Calculated properties

r²SCAN predicts that the copper-containing Σ = 7 (321)[-111] symmetrical tilt boundary in face-centred cubic Ir (substituting for Ir, 1.21 solute atoms per nm²) has a d_min(Cu-Ir) of 2.71 Å, a QTAIM (Bader) atomic charge of the Cu solute of 0.39 e and an increase in normal expansion over the pure, solute-free grain boundary of -0.02 Å.